Calculated properties

compound & symmetry & system & functional & remark & work function [eV] & experiment \\
\hline
trigonal CoAgSb2(10-10) & P-3m1 & d_slab = 3.5 Å & DFT-LDA & - & 4.87 & - \\
Sr2MnO4 & - & slab model of the (001) surface, thickness ~12 Å, Ba replacing the outermost Sr atoms & DFT (PBE) & - & 2.36 & - \\
monoclinic NbWS4 & Cm & two-dimensional crystal, N = 2 layers & DFT-LDA & - & 6.23 & - \\
orthorhombic manganese monoarsenide (MnAs) & Pnma & (100) slab, d_slab = 5.4 Å & DFT (PBEsol) & - & 4.70 & - \\
cubic tantalum(IV) carbide (TaC) & F-43m & (110) slab, d_slab = 3.4 Å & rev-vdW-DF2 & - & 4.69 & TaC (Fm-3m): work function = 3.7 eV (in vacuum, approximate) \\
hexagonal TaSSe & P63mc & two-dimensional crystal, 1 monolayer & vdW-DF-C09 & doubtful & 5.72 & - \\
monoclinic PdNiGeSi(001) & P21 & d_slab = 16.7 Å & DFT (r2SCAN) & - & 4.52 & - \\
tetragonal Zr2Al(101) & I4/mcm & d_slab = 8.5 Å & DFT (PBE) & - & 3.65 & - \\